HSE06 predicts that a Cd-on-Ge substitution in L12 Fe3Ge (1 in 8) has a density of electronic states g(E) within roughly 0.4 eV on either side of the Fermi level of 0.328 states/eV per atom, an electron spin polarization in an energy window around EF of -20.20 %, a total magnetic moment per cell of 65.28 Bohr magnetons and a largest atomic spin magnetic moment of 2.917 Bohr magnetons.
optB86b-vdW gives Mg3Zr2 in R-3m a density of electronic states g(E) within roughly 0.4 eV on either side of the Fermi level of 0.806 states/eV per atom.
r2SCAN predicts that F substituting for N (next to 3 Mg and 3 Ta) in Mg4Ta3MnN8 in R-3m (1 in 16) has a density of electronic states g(E) within roughly 0.4 eV on either side of the Fermi level of 0.256 states/eV per atom, an electron spin polarization in an energy window around EF of 22.59 %, a total magnetic moment per cell of 9.676 Bohr magnetons and a largest atomic spin magnetic moment of 3.984 Bohr magnetons.
PBEsol gives CoNi4Cu3 in P3m1 a density of electronic states g(E) within roughly 0.4 eV on either side of the Fermi level of 1.125 states/eV per atom, an electron spin polarization in an energy window around EF of -55.66 % and a largest atomic spin magnetic moment of 1.661 Bohr magnetons.
r2SCAN gives ErPdAsP in P4/nmm a density of electronic states g(E) within roughly 0.4 eV on either side of the Fermi level of 0.857 states/eV per atom, an electron spin polarization in an energy window around EF of -25.40 % and a largest atomic spin magnetic moment of 2.842 Bohr magnetons.
PBEsol predicts that Co3AgCu in Pm has a density of electronic states g(E) within roughly 0.4 eV on either side of the Fermi level of 1.061 states/eV per atom, an electron spin polarization in an energy window around EF of -69.76 % and a largest atomic spin magnetic moment of 1.739 Bohr magnetons.
mBEEF predicts that Sn3Si4C3 in P1 has a density of electronic states g(E) within roughly 0.4 eV on either side of the Fermi level of 0.185 states/eV per atom.
TM gives Pd substituting for Zr in 1T-ZrTe2 in P-3m1 (1 in 9) a density of electronic states g(E) within roughly 0.4 eV on either side of the Fermi level of 0.356 states/eV per atom.
PBEsol predicts that a neutral Ga vacancy in WNi6Ga in P4/mmm (32-atom cell) has a density of electronic states g(E) within roughly 0.4 eV on either side of the Fermi level of 0.631 states/eV per atom.
mTASK predicts that Ta3Nb4Fe in P4/mmm has a density of electronic states g(E) within roughly 0.4 eV on either side of the Fermi level of 0.994 states/eV per atom, an electron spin polarization in an energy window around EF of 0.82 % and a largest atomic spin magnetic moment of 2.485 Bohr magnetons.
PBEsol gives a Cd-on-In substitution (next to 6 Cu) in CoCuIn2 in P6/mmm (1 in 18) a density of electronic states g(E) within roughly 0.4 eV on either side of the Fermi level of 0.716 states/eV per atom, an electron spin polarization in an energy window around EF of -49.92 % and a largest atomic spin magnetic moment of 1.044 Bohr magnetons.
r2SCAN predicts that SrPdSb in P63/mmc has a density of electronic states g(E) within roughly 0.4 eV on either side of the Fermi level of 0.700 states/eV per atom.
HSE06 predicts that the neutral Ag vacancy (site 1 of 7) in Ag14GaSn in Amm2 (32-atom cell) has a density of electronic states g(E) within roughly 0.4 eV on either side of the Fermi level of 0.258 states/eV per atom.
TM predicts that Pt4Cu3 in I4/mmm has a density of electronic states g(E) within roughly 0.4 eV on either side of the Fermi level of 0.944 states/eV per atom.
BEEF-vdW gives BaGdO2 in C2/m a density of electronic states g(E) within roughly 0.4 eV on either side of the Fermi level of 0.595 states/eV per atom, an electron spin polarization in an energy window around EF of -57.17 % and a largest atomic spin magnetic moment of 6.692 Bohr magnetons.
r2SCAN predicts that a Rh-on-Ni substitution in L12 Ni3Fe in Pm-3m (1 in 24) has a density of electronic states g(E) within roughly 0.4 eV on either side of the Fermi level of 0.594 states/eV per atom, an electron spin polarization in an energy window around EF of -57.85 % and a largest atomic spin magnetic moment of 3.158 Bohr magnetons.
rVV10 predicts that ordered Mg1.5Zn0.5IrSi in P3m1 has a density of electronic states g(E) within roughly 0.4 eV on either side of the Fermi level of 0.259 states/eV per atom.
r2SCAN gives a Sb-on-Ti substitution in W2TiMoTe8 in Pmm2 (1 in 4) a density of electronic states g(E) within roughly 0.4 eV on either side of the Fermi level of 0.344 states/eV per atom.
HSE06 gives Si substituting for Al (next to 1 Ir, 1 Ni and 6 Rh) in IrRh2Ni2Al5 in R3m (20% Si) a density of electronic states g(E) within roughly 0.4 eV on either side of the Fermi level of 0.201 states/eV per atom.
r2SCAN gives Ti2WAl9 in Fmmm a density of electronic states g(E) within roughly 0.4 eV on either side of the Fermi level of 0.275 states/eV per atom and a TiAl3–WAl3 mixing energy (I4/mmm endmembers as reference) of -40.84 meV/atom.
r2SCAN predicts that an Ag-on-Au substitution in Au2In3 in P-3m1 (16.7% Ag) has a density of electronic states g(E) within roughly 0.4 eV on either side of the Fermi level of 0.341 states/eV per atom.
TM gives Nb8CN4 in P4/mmm a density of electronic states g(E) within roughly 0.4 eV on either side of the Fermi level of 0.583 states/eV per atom.
N12 predicts that a neutral Nb antisite on the Sn site (next to 1 Hf, 4 Nb and 4 Zr) in ordered Hf0.5Zr0.5NbSn in I4mm (30-atom cell) has a density of electronic states g(E) within roughly 0.4 eV on either side of the Fermi level of 0.676 states/eV per atom.
SG4 gives Ga substituting for In (5-fold site) in CaAg2In2 in Fmmm (1 in 12) a density of electronic states g(E) within roughly 0.4 eV on either side of the Fermi level of 0.446 states/eV per atom.
HSE06 gives a neutral As antisite on the Zr site in ordered Hf0.5Zr0.5TiAs in I4mm (30-atom cell) a density of electronic states g(E) within roughly 0.4 eV on either side of the Fermi level of 0.422 states/eV per atom.
LDA predicts that a Bi-on-Sn substitution in Y10In3Sn3 in P-62m (1 in 6) has a density of electronic states g(E) within roughly 0.4 eV on either side of the Fermi level of 0.908 states/eV per atom.
PBEsol predicts that a Cd-on-Sn substitution in Ba5Al5Sn in P-6m2 (1 in 4) has a density of electronic states g(E) within roughly 0.4 eV on either side of the Fermi level of 0.535 states/eV per atom.
r2SCAN predicts that Ir5Co in P2/m has a density of electronic states g(E) within roughly 0.4 eV on either side of the Fermi level of 1.125 states/eV per atom.
TM predicts that Pd2Te3 in P-3m1 has a density of electronic states g(E) within roughly 0.4 eV on either side of the Fermi level of 0.524 states/eV per atom.
LDA predicts that Ni2Se3 (0001) in R-3c (7.8 Å film) has a density of electronic states g(E) within roughly 0.4 eV on either side of the Fermi level of 0.715 states/eV per atom.
PBEsol gives HfTiMnRh in P4mm a density of electronic states g(E) within roughly 0.4 eV on either side of the Fermi level of 0.443 states/eV per atom.
PBEsol predicts that the neutral Pt vacancy (site 4 of 4) in YPt9Ga2 in P4/mmm (24-atom cell) has a density of electronic states g(E) within roughly 0.4 eV on either side of the Fermi level of 0.565 states/eV per atom.